Computed values

- Hf adatom on a free-standing 1T-HfSe2 monolayer with a nearest-neighbour Se divacancy across the layer, one vacancy in the top and one in the bottom face, at the transition state for passing through: r2SCAN+rVV10 d⊥ from the sheet mid-plane 0.94 Å, Hf Bader charge 0.73 e, nearest-neighbor Hf–Se distance 2.77 Å, shortest Hf-Hf distance 2.81 Å, deformation energy of the sheet 1.09 eV
- individual Pb atom on a free-standing 1H-MoTe2 membrane with a single-atom Mo vacancy, at the transition state for passing through: r2SCAN+rVV10 d⊥ from the sheet mid-plane 2.01 Å, Pb Bader charge 0.53 e, Hirshfeld atomic spin moment, Pb 0.07 Bohr magnetons, total magnetisation 0.0 Bohr magnetons, nearest-neighbor Pb–Te distance 2.75 Å, deformation energy of the sheet 1.96 eV
- single Pb atom on freestanding pristine monolayer 1H-MoSe2, at the transition state for passing through: r2SCAN+rVV10 d⊥ from the sheet mid-plane 1.42 Å, Pb Bader charge 0.69 e, Hirshfeld atomic spin moment, Pb 0.07 Bohr magnetons, total magnetisation 0.0 Bohr magnetons, nearest-neighbor Pb–Se distance 2.48 Å, nearest-neighbor Pb–Mo distance 2.64 Å
- isolated Li atom on suspended single-layer h-BN containing a V_B, strained 4% biaxially in tension, at the transition state for passing through: r2SCAN+rVV10 d⊥ from the sheet mid-plane 0.00 Å, Li Bader charge 0.87 e, Hirshfeld atomic spin moment, Li 0.07 Bohr magnetons, total magnetisation 2 Bohr magnetons, nearest-neighbor Li–N distance 1.81 Å, deformation energy of the sheet 0.13 eV